Calculated properties

compound, symmetry, case, functional, remark, result
baddeleyite-type HfO2, -, "complex of interstitial Cu and a substitutional In impurity at the Hf site (Cu_i–In_Hf), charge -1, spin 1/2, about C1 symmetry, nucleus: O with 4 Hf at 2.12 to 2.30 Å, 2.89 Å from the atom with the most spin", r2SCAN on HSE06 geometries, this charge is never the stable one; in a test radical the isotropic part was over 25% off the all-electron value, isotropic ¹⁷O hyperfine coupling a -18.7 MHz; axial ¹⁷O hyperfine coupling b (A∥ = a + 2b) -7.38 MHz
non-crystalline In-Ga oxide of metal composition In:Ga = 1:2, -, "Ga atom (bonded to 4 O; 3.68 Å from the defect) at an O vacancy (charge 0; the missing O was bonded to 1 In and 2 Ga; nearest metals Ga at 1.6 Å, In at 1.7 Å, Ga at 1.9 Å, Ga at 3.0 Å and Ga at 3.4 Å)", r2SCAN, not checked against measurements; a learned potential made the glass; with the core hole its sign may differ, initial-state Ga 1s binding-energy shift (relative to its element's mean in the defect-free film) 0.28 eV; initial-state Ga 1s binding-energy shift (relative to the same atom without the defect) 0.10 eV
HfO2/SiO2 dielectric stack on the (001) surface of Si0.75Ge0.25 constrained in plane to the Si lattice constant, -, "Si dangling bond (backed by one Ge, one O and one Si) with Al in place of the Si (charge 0; 0.7 Å into the Si0.75Ge0.25 from the Si0.75Ge0.25/SiO2 interface at the channel's upper face; nearest its centre are Al at 0.0 Å, O at 1.7 Å and Si at 2.4 Å) in a stack", PBEsol on HSE06 geometries, atoms' shifts narrowly missed their lab check; one small model of the interface; the alloy is an ordered stand-in, initial-state O 1s binding-energy shift caused by the defect (one atom 1.7 Å from the defect's centre) -0.61 eV; initial-state Si 2p binding-energy shift caused by the defect (one atom 2.4 Å from the defect's centre) -0.19 eV; initial-state Ge 2p binding-energy shift caused by the defect (one atom 2.4 Å from the defect's centre) -0.08 eV; initial-state O 1s binding-energy shift caused by the defect (one atom 3.0 Å from the defect's centre) 0.35 eV; initial-state Si 2p binding-energy shift caused by the defect (one atom 3.1 Å from the defect's centre) -0.28 eV; initial-state O 1s binding-energy shift caused by the defect (one atom 3.4 Å from the defect's centre) 0.13 eV
Mo atom inserted into amorphous WO3, -, "+6 charge state, average over supercells", r2SCAN, a learned potential made the glass, Bader charge of Mo (at the start of migration) 2.80 e; net spin moment (at the start of migration) 0.0 μB; distance from Mo to its nearest atom (at the start of migration) 1.71 Å; strain energy of the glass (at the start of migration) 12.23 eV
the reaction CH3C(CH3)NCH* → CH3C(CH2)NCH* + H* on Ni/Si-terminated NiSi(010) (axes b < a < c), -, -, r2SCAN+rVV10//rev-vdW-DF2, not checked against measurements, reaction energy (each species adsorbed separately) -0.41 eV
"hydroxylated monoclinic ZrO2(001) with 7.5×10¹⁴ bridging OH/cm², after adsorbing 1.9×10¹⁴ HCl/cm²", -, in-plane supercell area: 1.07 nm2, r2SCAN+rVV10, -, mean Bader charge (added H bonded to 1 O) 0.62 e; mean H-O bond length (added H bonded to 1 O) 0.967 Å
clean Ta(110) single-crystal surface, -, "ordered monolayer of the carboxylic acid C12H24O3 (R-COOH → RCOO* + ½ H2, R = 11-hydroxyundecyl), coverage 4.35 molecules nm⁻², 1 per surface cell", BEEF-vdW on rev-vdW-DF2 geometries, "not checked against measurements; a carboxylate has bent over, and binds through its carbon too", "reaction energy per molecule (from the uncoated surface and the gas, negative if favourable) -3.61 eV"
"Si3H8/CoSi2(111) (Si termination, CO precoverage 3.6 nm⁻²)", -, periodic surface cell of 1.12 square nanometres, rev-vdW-DF2, -, longest Si-H bond length within the adsorbate 1.50 Å; longest Si-Si bond length within the adsorbate 2.36 Å
Hf/C co-substituted zinc-blende Al0.67Sc0.33N with cation-site Hf and anion-site C fractions of 4.17% and 4.17% respectively, -, "zero external stress, random alloy modelled by one Al30Sc16Hf2C2N46 SQS", r2SCAN+rVV10, -, mean Bader charge of Al 2.47 e; mean Bader charge of Sc 1.87 e; mean Bader charge of Hf 2.22 e; mean Bader charge of N -2.24 e; mean Bader charge of C -2.84 e
wurtzite GaN with Be on 4.17% of the cation sites and Si on 4.17% of the cation sites, -, "stress-free, one quasi-random Ga44Be2Si2N48 cell, single domain", HSE06, not checked against measurements, elastic constant C11 372 GPa; elastic constant C12 133 GPa; elastic constant C13 97 GPa; elastic constant C33 405 GPa; elastic constant C44 102 GPa
α-quartz SiO2, -, "substitutional S impurity at the O site (S_O), charge +1, C1 symmetry, atom: the defect's S, with 2 Si as neighbours", PBEsol at r2SCAN's lattice, -, "single-atom (Einstein) wavenumber (stiffest axis, with all other atoms held) 389 cm-1"
Mn substituting for Zn at the 180° domain wall on (21-30) in wurtzite ZnO, -, "kinked IDB*, kink spacing 2½ cells, migrating by kink motion, charge state 0, one defect per 89 Å² of wall", r2SCAN+rVV10, -, shortest bond of Mn (at its best place at the wall) 2.01 Å; Bader charge of Mn (at its best place at the wall) 1.43 e; magnetic moment of Mn (at its best place at the wall) 4.46 μB; shortest bond of Mn (in its preferred domain) 2.03 Å; Bader charge of Mn (in its preferred domain) 1.43 e; magnetic moment of Mn (in its preferred domain) 4.46 μB
the reaction SiH4* → SiH3* + H* on Si-terminated C54-TiSi2(111) precovered with 3.9 (Cp) per nm², -, 1.82 nm² cell, optB88-vdW//rev-vdW-DF2, "the same calculation in rev-vdW-DF2 missed its lab check on clean surfaces' barriers; the layer has a lower arrangement that the search missed; the saddle has no imaginary mode on a rigid slab; the barrier may be too low, as DFT didn't follow the whole path", activation barrier from the adsorbed reactant 0.96 eV; energy of the transition state relative to the gas-phase reactant 0.61 eV
a-ZrO2 on a-Al2O3, -, "O vacancy (charge +1; spin moment 1 μB; 0.1 Å into the amorphous Al2O3 from the interface; nearest its centre are O at 0.3 Å, Al at 1.8 Å and Zr at 2.1 Å) in a stack", PBEsol on HSE06 geometries, atoms' shifts narrowly missed their lab check; one small model of the interface; atoms move off their sites; the defect has rebonded away from its first site, initial-state O 1s binding-energy shift caused by the defect (one atom 0.3 Å from the defect's centre) 0.88 eV; initial-state Al 2p binding-energy shift caused by the defect (one atom 1.8 Å from the defect's centre) 0.41 eV; initial-state Zr 3d binding-energy shift caused by the defect (one atom 2.1 Å from the defect's centre) -0.07 eV; initial-state Zr 3d binding-energy shift caused by the defect (one atom 2.2 Å from the defect's centre) 0.25 eV; initial-state O 1s binding-energy shift caused by the defect (one atom 2.6 Å from the defect's centre) 0.41 eV; initial-state O 1s binding-energy shift caused by the defect (one atom 2.8 Å from the defect's centre) 0.53 eV
cubic InAl3As4 (indium aluminum arsenide), P-43m, "interstitial Ar (Ar_i), ordered alloy, chemical potentials referenced to the elemental phases", r2SCAN with HSE06 band edges, a lower state may be missing; not checked against measurements, formation energy with Fermi level in mid gap 4.31 eV; most stable charge with Fermi level in mid gap 0.00 e
gaseous GeH(vinyl), -, name: hydrido(vinyl)germanium, binary-encounter-Bethe (BEB) theory on G0W0 levels//ωB97X-D3(BJ), not checked against measurements, "electron-impact ionization rate coefficient (Maxwellian electrons, kT = 2 eV) 5.2e-16 m³/s; electron-impact ionization rate coefficient (Maxwellian electrons, kT = 3 eV) 3.4e-15 m³/s; electron-impact ionization rate coefficient (Maxwellian electrons, kT = 5 eV) 1.9e-14 m³/s; electron-impact ionization rate coefficient (Maxwellian electrons, kT = 10 eV) 8.2e-14 m³/s"
Ta2C, P-3m1, "dissolved Fe, rich limits set by the pure elements or spontaneous vacancies, ignoring other compounds", r2SCAN, not checked against measurements, "equilibrium activation energy of diffusion as an interstitial, from its most stable site (Ta-rich) 4.95 eV; equilibrium activation energy of diffusion as an interstitial, from its most stable site (C-rich) 6.04 eV"
a single Au adatom on monolayer MoSe2, -, unreacted with the surface, r2SCAN+rVV10, this method missed its lab check, binding energy against the free atom (positive if bound) 1.04 eV
Si dangling bond (backed by three C) with added OH near the interface of SiO2 on the polar faces of 4H-SiC (model 3), -, "0.7 Å from the SiO2/4H-SiC(0001) Si-face interface (interface 1), on the 4H-SiC side", r2SCAN, "one site in one model; the site was built around H, so may be tight; a lower structure may be missing; its depth differs with its charge; not checked against measurements", binding energy (positive if bound) relative to a free OH radical (charge 0 before and after) 5.55 eV; binding energy (positive if bound) relative to a free OH radical (Fermi level at the VBM of 4H-SiC) 4.48 eV; binding energy (positive if bound) relative to a free OH radical (Fermi level at mid-gap of 4H-SiC) 5.55 eV; binding energy (positive if bound) relative to a free OH radical (Fermi level at the CBM of 4H-SiC) 5.38 eV
cleavage of the In–N bond by H3PO4 in water for the In(OH)2(H2O)-NHIn(OH)2(H2O) cluster model of InN, -, "+3 explicit H₂O, c(etchant) = 1 mol/L, metal first coordinates the entering group, alternative to the most favorable path found", ωB97M-V/C-PCM//B3LYP-D4, "this method missed its lab check; the metal has fewer neighbors than in many solids, so may react far more easily than its film; the metal may hold too few waters; ωB97M-V's barriers on metals are below measured ones; forms with a further bridge, which can be much lower, were left out", Gibbs energy barrier at 25 °C (largest rise from the reactants or any minimum reached first) 78.1 kJ/mol
clean Ge(001)-2x1, -, "reaction GeH3C4H9(g) → GeH2C4H9* + H* (dissociative adsorption) at neighbouring atoms of two dimers in one row (bare Ge and bare Ge), 2.56 nm² simulation cell", rev-vdW-DF2//r2SCAN+rVV10, "not checked against measurements; a state with two lone dangling bonds may have a lower, spin-polarized form", reaction energy (from the separated reactants to the product) -1.38 eV
gas-phase dissociative ionization e⁻ + CuCp(PH3) → CuCp⁺ + PH3 + 2 e⁻, -, -, CCSD(T)//ωB97X-D3(BJ), not checked against measurements, thermochemical threshold energy at 0 K 9.51 eV
AlN (aluminum nitride), -, "substitutional Zr impurity at the Al site (Zr_Al), charge 0, spin 1/2, about Cs symmetry, nucleus: N with 3 Al at 1.87 Å and 1 Zr at 2.22 Å, 2.22 Å from the atom with the most spin", r2SCAN on HSE06 geometries, in a test radical the isotropic part was over 25% off the all-electron value, isotropic ¹⁴N hyperfine coupling a -0.46 MHz; axial ¹⁴N hyperfine coupling b (A∥ = a + 2b) 1.52 MHz
bilayer of WSiGeN4 (N-Si-N-W-N-Ge-N from the bottom) in AbBcBbA BcCaCcB stacking, -, "stacking notation starts at the bottom, capitals mark anions", LDA, not checked against measurements, interlayer spacing between the facing atomic planes 2.949 Å; electrostatic potential step (vacuum above minus below) -878.3 mV; interlayer shear mode of rigid layers 13.2 cm-1; interlayer breathing mode of rigid layers 22.4 cm-1